Simulation summary

PBE predicts that the (11-20) facet of CoCuSi4 (#166) (3.9 Å film) has a surface energy of 1.2 J/m2.
Experiment gives TiC (Fm-3m) a mean surface energy of 1.19 J/m² (polycrystal). vdW-DF predicts that the (110) facet of rock-salt TiC (#225) (10.7 Å film) (remark: doubtful: it includes the strain energy of another functional's geometry) has a surface energy of 3.6 J/m2.